α-cristobalite SiO2(101) with 4.9 single silanols per nm², band of the O-H stretch of OH bonded to Si (the higher in wavenumber of 2 such; one mode per cell) at the reacting site before the step La-O-H* + HfCl4 → La-O-HfCl3* + HCl (earlier: LaCp3 binds at O-H and loses Cp as CpH, then H2O replaces the grafted group's Cp with OH, releasing CpH (twice)), 1.6 nm² cell
functional: rev-vdW-DF2
remark: not checked against measurements; other bonds also changed, which the equation doesn't show
integrated IR absorption intensity per cell, polarised along the surface normal: 42 km/mol